Bi2CaO6 in P-31m, neutral interstitial helium atom (He_i), 27-atom cell, from the pure elements | HSE06 (remark: doubtful: it includes the strain energy of another functional's geometry) | formation energy E_f: 0.76 eV
Ba2InTe4 in P21/m, neutral In-on-Te antisite (site 2 of 3), 28-atom cell, from the pure elements | r2SCAN (remark: doubtful: the k-mesh, or the interpolation on it, may be too coarse) | formation energy E_f: 2.12 eV
CuMg3Y2 in R-3m, neutral magnesium-on-copper antisite defect (Mg_Cu), 24-atom cell, from the pure elements | LDA+SOC (remark: doubtful: it includes the strain energy of another functional's geometry) | formation energy E_f: -0.46 eV
ordered Ta1.5Nb0.5Mo in P4/mmm, neutral niobium-on-tantalum antisite defect (Nb_Ta) (8-fold site), 24-atom cell, from the pure elements | PBEsol | formation energy E_f: 0.12 eV
MgCd4S2Se3 in Cm, neutral S vacancy (next to 4 Cd), 30-atom cell, from the pure elements | LDA (remark: doubtful: it includes the strain energy of another functional's geometry) | formation energy E_f: 3.27 eV
Ag12Zn3Ga in P4/mmm, neutral Zn-on-Ag antisite (site 3 of 5), 32-atom cell, from the pure elements | r2SCAN+SOC (remark: doubtful: it includes the strain energy of another functional's geometry) | formation energy E_f: 0.01 eV
AlLa2Mg in P4/mmm, neutral lanthanum-on-aluminum antisite defect (La_Al), 32-atom cell, from the pure elements | OFR2 (remark: doubtful: it includes the strain energy of another functional's geometry) | formation energy E_f: 0.94 eV
Bi2Mg in C2/m, neutral bismuth vacancy (V_Bi) (12-fold site), 36-atom cell, Bi-rich | r2SCAN (remark: doubtful: the cells may differ in a second way, such as a distortion that only some of them made, so their differences needn't come from the stated change) | formation energy E_f: 0.08 eV
Al10Cu4Ru in I4/mmm, neutral aluminum vacancy (V_Al) (site 2 of 3), 30-atom cell, from the pure elements | PET-OMat-S (machine-learned potential) | formation energy E_f: 1.91 eV
ordered Zr0.5Ti1.5Ge in I4mm, neutral zirconium vacancy (V_Zr), 30-atom cell, from the pure elements | PBEsol | formation energy E_f: 4.03 eV
TaNbC2 in P-1, neutral C vacancy (site 5 of 5), 32-atom cell, from the pure elements | PBEsol | formation energy E_f: 0.30 eV
CuPPtS2 in Cmc21, neutral interstitial argon atom (Ar_i), 30-atom cell, from the pure elements | HSE06 (remark: doubtful: it includes the strain energy of another functional's geometry) | formation energy E_f: 5.34 eV